Calculated properties

- monoclinic Ti2Al2O7 [C2/m]: MACE-MPA-0 (machine-learned potential) (remark: without LO-TO splitting) top zone-centre optical mode 910 cm⁻¹
- rhombohedral CrB3 [R-3m]: SevenNet-l3i5 (machine-learned potential) E_form -0.31 eV per atom
- trigonal AlZnNi4Ti2 [P-3m1]: BEEF-vdW calculated band gap E_g 0.00 eV
- cubic In2Ir [Fm-3m]: BEEF-vdW (remark: without LO-TO splitting) top zone-centre optical mode 140 cm⁻¹